| compound | space group | functional | result |
|---|---|---|---|
| Ag₂HgBr₃Cl | Cm, no. 8 | r2SCAN+rVV10 | nearest-neighbour bond length d(Hg–Br) 2.60 angstrom; nearest-neighbour bond length d(Ag–Cl) 2.68 angstrom; nearest-neighbour bond length d(Ag–Br) 2.72 angstrom |
| CaRu₂GeAs | I4mm, no. 107 | r2SCAN | nearest-neighbour bond length d(Ru–As) 2.41 angstrom; nearest-neighbour bond length d(Ru–Ge) 2.42 angstrom; nearest-neighbour bond length d(Ca–Ge) 3.27 angstrom |